YHfInAl [#99] by PBEsol → cell volume per atom 21.4 Å^3/atom